ordered Mg0.25Zn0.75S0.5Se0.5 (space group Fmm2, no. 42)
functional: HSE06
computed smallest direct gap: 2.990 eV

AlSiS (space group R-3m, no. 166), +1.5% biaxial strain parallel to (0001)
functional: MACE-MPA-0+D3(BJ) (machine-learned potential)
energy relative to the unstrained cell: 3.305 meV/atom
mean in-plane stress, positive in tension: 1.714 GPa

Rh2Ni3 (space group Immm, no. 71), -0.5% biaxial strain parallel to (100)
functional: HSE06
volume: 12.5 Å³ per atom

InSbS3 (space group C2/m)
functional: HSE06+D3(BJ)
mean electron mass: 0.42 electron masses